Simulation summary

BaIn₂Al (space group Cmcm) / r²SCAN / states at the Fermi level 0.32 per eV per atom
NbPd₂ (space group I4/mmm) / r²SCAN / states at the Fermi level 0.57 per eV per atom